Calculated properties

amorphous InGaZnO4, O atom (bonded to 3 In and 1 Zn; 2.23 Å from the defect) at an O vacancy (charge +2; the missing O was bonded to 2 In and 2 Zn; nearest metals Zn at 2.2 Å, In at 2.3 Å, In at 2.4 Å, Zn at 2.5 Å and Zn at 3.4 Å) | r²SCAN (remark: not checked against measurements; a learned potential made the glass; without the cell's charged background, about 0.2 eV higher per unit of positive charge; with the core hole its sign may differ) | initial-state O 1s binding-energy shift (relative to its element's mean in the defect-free film) 0.20 eV | initial-state O 1s binding-energy shift (relative to the same atom without the defect) 0.68 eV
bond scission of adsorbed CH3N(CH3)CH2CHN(CH3)CH3 that gives CH3N(CH3)CHCHN(CH3)CH3* and H* on cobalt (0001) | rev-vdW-DF2 | C-H distance in the transition state (breaking bond) 1.45 Å | magnitude of the transition state's imaginary frequency (rigid slab) 871 cm-1 | net Bader charge on the adsorbate in the transition state -0.34 e | zero-point correction to the forward barrier -0.16 eV
In-Ga-Zn oxide (amorphous, 4:1:1 metal atomic ratio), O atom (bonded to 2 Ga and 1 Zn; 3.31 Å from the defect) at an O vacancy (charge +2; the missing O was bonded to 3 In and 1 Ga; nearest metals Ga at 1.6 Å, In at 2.1 Å, In at 2.5 Å, In at 2.8 Å and In at 3.3 Å) | LAK on r2SCAN geometries (remark: such values missed their lab check; a learned potential made the glass) | quadrupole coupling C_Q of ¹⁷O 4.27 MHz
bare Cu(111) surface, reaction RuCp2 → C10H9Ru* + H* (by C-H scission; RuCp2 = bis(cyclopentadienyl)ruthenium) at a full inhibitor layer of pyridine (bound by pyridine → C5H4N* + ½ H2; 4.7 per nm²), less one molecule per cell,, surface cell area 1.48 nm² | r2SCAN+rVV10 | reacting C-H distance at the transition state 1.69 Å | reacting H-Cu distance at the transition state 1.61 Å | reacting C-Cu distance at the transition state 2.06 Å
adsorbed Al(C2H5)3 on NiAl(110) (mixed Al/Ni termination, C2H5 precoverage 5.3 nm⁻²), supercell area of 0.94 nm² | rev-vdW-DF2 (remark: the layer rearranges into a lower form than its reference; an adsorbed state may be short-lived) | longest Al-C bond length within the adsorbate 1.99 Å | C-C bond length within the adsorbate 1.54 Å
gaseous LaBr, name: lanthanum monobromide | PBE0-D3(BJ)//ωB97X-D3(BJ) (remark: not checked against measurements; a ground state's spin is unsure) | adiabatic ionization energy 5.66 eV | vertical electron affinity 0.91 eV | adiabatic electron affinity 0.97 eV
vacuum-separated Hf0.5Zr0.5O2 (010) slab containing 4 cation planes and constructed from the non-centrosymmetric orthorhombic structure (space group Pca2_1), clean slab, c as the polar axis, Hf layers alternating with Zr layers | HSE06 on r2SCAN+rVV10 geometries (remark: not checked against measurements) | surface energy (mean of both faces) 1.81 J/m2 | energy relative to the bulk monoclinic (P21/c) phase 816.7 meV per cation | energy of the crystal that it was cut from relative to the bulk monoclinic (P21/c) phase 66.5 meV per cation | magnitude of the difference between its faces' vacuum levels 0.00 eV
C2H2* → 2 CH* on Si-terminated CoSi2(111) | RPBE//rev-vdW-DF2 (remark: not checked against measurements) | reaction energy (each species adsorbed separately) 1.93 eV
Si substituting for Mo at the coincidence interface of tetragonal MoSi2(110) with Ti(0001), substituting on the most compressed Mo site, one antisite atom per 0.71 nm², matched at 4:9 surface cells, rotated by 0.1°, Ti strained by 2.8% and 2.5% | r²SCAN (remark: not checked against measurements; an idealized interface, with no sites tried inside the Ti) | segregation energy from a substitutional site in bulk MoSi2 (negative if bound) -1.41 eV
MgF2(110), reaction Mg* + F* + HNMe2(g) → Mg(NMe2)* + HF(g) at a top Mg atom (originally bonded to 5 F), 1.58 nm² supercell | rev-vdW-DF2//r2SCAN+rVV10 (remark: not checked against measurements) | reaction energy of the ligand's uptake 2.43 eV
In single atom on freestanding graphene with a one-hexagon pore whose 6 edge atoms are singly passivated by F | RPBE on r2SCAN+rVV10 geometries (remark: the same calculation in r2SCAN+rVV10 missed its lab check; may not be converged) | energy relative to the free atom (at the transition state for passing through) 0.15 eV | energy relative to an adatom on the pristine sheet (at the transition state for passing through) 0.51 eV
amorphous In-Zn oxide (In:Zn = 2:1), Zn atom (bonded to 5 O; to 4 O without the defect; 2.00 Å from the defect) at an O vacancy (charge +2; the missing O was bonded to 1 In and 3 Zn; nearest metals Zn at 2.0 Å, Zn at 2.0 Å, Zn at 2.3 Å, In at 2.7 Å and In at 3.3 Å) | LAK on r2SCAN geometries (remark: such values missed their lab check; a learned potential made the glass) | quadrupole coupling C_Q of ⁶⁷Zn -15.1 MHz
titanium(III) nitride [Fm-3m, no. 225], isolated [111] wire in vacuum, 0.79 nm in diameter,, 38 atoms per unit cell, composition Ti19N19 | PBEsol on rescaled r2SCAN geometries (remark: this method missed its lab check on elements' work functions) | work function 3.23 eV
one adsorbed Mo atom on an Pd(111) substrate | GGA-PBEsol (remark: the same calculation in r2SCAN+rVV10 missed its lab check on barriers; functionals disagree on its spin) | hopping diffusion barrier in the easiest direction 0.103 eV
an isolated pair of neutral Y and Tc atoms, lowest electronic state found, spin-unrestricted | scalar-relativistic ωB97M-V (remark: unlike r2SCAN's) | net number of unpaired spins (0.4 Å apart) 2
CH2CCHCC on (010)-oriented ScSi with a mixed Sc/Si terminating layer (crystal axes chosen so that c < a < b) | rev-vdW-DF2 | shortest bond from adsorbate C to surface Si 1.91 Å | shortest bond from adsorbate C to surface Sc 2.18 Å | longest C-C bond length within the adsorbate 1.45 Å | longest C-H bond length within the adsorbate 1.11 Å
amorphous SiOCN network in which 11% of the atoms are hydrogen (simulation cell Si40O40N18C10H14), reaction Si-N + NH3 → Si-NH2 + H-N of one molecule with one Si-N bond, at one 1.8 Å bond between the attacked Si (bonded to 1 O, 2 N, 1 C) and the leaving N (bonded to 3 Si, at 111° and 131° to the bond), selected for its low transition state | transition-state theory on r2SCAN+rVV10 (remark: not checked against measurements; the glass is a bond-switching model; other bonds change too; may be several orders of magnitude too high; includes the molecule's move from another atom, where it may react more easily; rough, as the saddle's unstable mode wasn't resolved; no tunnelling or back reaction) | log10 of the rate constant in s⁻¹ (once the molecule is beside the bond, 25 °C) 0.4
Cu substituting for Al at the coincidence interface of Al-terminated θ-CuAl2(001) with TiN(001), one antisite atom per 0.72 nm², matched at 1:4 surface cells, rotated by 0°, TiN strained by 0.3% and 0.3% | GGA-PBEsol (remark: not checked against measurements; an idealized interface, with no sites tried inside the TiN; the antisite atom relaxes over 1 Å off that site) | segregation energy from a substitutional site in bulk CuAl2 (negative if bound) (most stable site) -0.22 eV
the gas-phase ion-pair formation e⁻ + TeOF → TeF⁺ + O⁻ + e⁻ | PBE0-D3(BJ)//ωB97X-D3(BJ) (remark: not checked against measurements) | thermochemical threshold energy at 0 K 11.64 eV
titanium monoaluminide [P4/mmm, no. 123], O_{i} diffusion | PBEsol on rescaled r2SCAN geometries (remark: not checked against measurements; run without spin, though r2SCAN would give the crystal moments; a lower path may have been missed; reaching this path from the most stable site may cost more) | migration barrier for diffusion in three dimensions (without zero-point energy) 1.39 eV | migration barrier for diffusion in three dimensions (with zero-point energy from r2SCAN) 1.37 eV
hydroxylated m-HfO2(-111) slab with 2.3 singly coordinated and 2.3 bridge-bonded OH groups per nm² of surface, O atom (bonded to H and C, and to Hf of the surface; donating an H bond to O) of intact adsorbed MeOH, adsorbed at an areal density of 0.76/nm² | PBEsol ΔSCF on r2SCAN+rVV10 geometries (remark: its lab check passed, but had no case like this) | core-level O 1s binding energy (from the vacuum level of the adsorbate-free surface, calibrated to one measured line) 538.00 eV | core-level O 1s binding-energy shift (relative to the substrate's own line) 2.65 eV
dipolar dissociation (DD) channel e + C3H6 → H⁻ + [CH3CHCH]⁺ + e (gas phase, rearranged cation), parent molecule: propene | PBE0-D3(BJ)//ωB97X-D3(BJ) (remark: not checked against measurements) | thermochemical threshold energy at 0 K 11.32 eV
the gas-phase dissociative ionization e⁻ + CrO2HEt → Cr(O)HEt + O⁺ + 2 e⁻ | CCSD(T)//ωB97X-D3(BJ) (remark: not checked against measurements; some of this molecule's thresholds have a large triples correction) | thermochemical threshold energy at 0 K 19.29 eV
Si(100)-(2×1):H with one H per dimer atom, reaction Hf(MeCp)2Me2 → Hf(MeCp)2Me* + Me* (opening one of the surface's Si-Si bonds; Hf(MeCp)2Me2 = dimethylbis(methylcyclopentadienyl)hafnium), surface cell area 1.18 nm² | optB88-vdW//r2SCAN+rVV10 (remark: not checked against measurements; a structure isn't fully relaxed) | reaction energy (from the separated reactants to the adsorbed products) -0.59 eV
In-Ga-Zn oxide (amorphous, 1:3:6 metal atomic ratio), Zn atom (neighbours O at 1.93, 1.98 and 2.03 Å; H at 1.73 Å; nearest metal Zn at 3.04 Å; 1.73 Å from the defect) at an O vacancy holding one H (charge 0; as H on metal; the missing O was bonded to 1 Ga and 3 Zn; nearest metals Ga at 1.8 Å, Zn at 1.9 Å, Zn at 2.4 Å, Zn at 2.7 Å and Ga at 2.9 Å) | LAK on r2SCAN geometries (remark: not checked against measurements; a learned potential made the glass; it may ionize in a larger cell; the isotropic part lacks core polarization; this form is never the stable one in HSE06) | isotropic ⁶⁷Zn hyperfine coupling 83.6 MHz | principal ⁶⁷Zn hyperfine value (smallest in size) 79.2 MHz | principal ⁶⁷Zn hyperfine value (middle in size) 80.5 MHz | principal ⁶⁷Zn hyperfine value (largest in size) 90.9 MHz
[Ti(C4H5O4)(OH)3(H2O)] dissolved in water, distorted octahedral, singlet, ligand bound by 2 carboxyl O, protonated at carboxyl O; ligand, in any protonation state: succinate | ωB97M-V/SMD//B3LYP-D4 with no outer waters | HOMO energy -11.040 eV | LUMO energy (may be a diffuse state) 0.456 eV | continuum solvation energy -134.1 kJ/mol | dipole moment 12.28 D
fragmentation pathway [CF3CH2OH]⁺ → CF2CH2OH + [F]⁺ (gas phase), parent molecule: 2,2,2-trifluoroethanol | ωB97M-V//ωB97X-D3(BJ) (remark: not checked against measurements) | dissociation energy at 0 K 11.94 eV
gas-phase ion-pair formation e⁻ + ZnMe(SiCl3) → Zn(SiCl3)⁺ + CH3⁻ + e⁻ | B2GP-PLYP-D3(BJ)//ωB97X-D3(BJ) (remark: not checked against measurements) | thermochemical threshold energy at 0 K 10.23 eV
SiH3OC(CF3)(CHC(CF3)(O)) adsorbed on Ir(111) | RPBE//rev-vdW-DF2 (remark: the same calculation in rev-vdW-DF2 missed its lab check; some starts fell apart, so it may be short-lived) | adsorption energy (negative if bound) 0.12 eV | formation energy (against H2O(g), CH4(g), SiH4(g), HF(g) and H2(g)) 11.44 eV
interstitial molecular O2 in amorphous Ga2O3, void-adjacent site where it sits as triplet O2 in charge state 0, neither O bonded to a metal | HISS (remark: a learned potential made the glass; not checked against measurements, and a related check on crystals missed; one site in one model) | effective correlation energy U -1.44 eV
hydroxylated (101) face of α-cristobalite SiO2 with 4.9 OH nm⁻² present as single silanols, band of the antisymmetric Si-Cl stretch of Cl bonded to Si (mixed with the skeletal bend at Si bonded to C, two Cl and O; one mode per cell) at the reacting site after the step O-H* + Si(nPr)Cl3 → O-Si(nPr)Cl2* + HCl, 1.6 nm² surface cell | GGA-PBEsol (remark: such values missed their lab check in r2SCAN+rVV10; the product may have lower forms) | harmonic wavenumber 561 cm-1
zinc blende gallium monoarsenide [F-43m, no. 216], complex formed by Si at the Ga position and an As monovacancy, N↑ − N↓ equivalent to 0 μB at q = 0 and 1 μB at q = -1 | DD-r2SCAN (remark: the same atoms are lower as another defect) | transition level above valence band (0/-1) 1.09 eV | transition level below conduction band (0/-1) 0.25 eV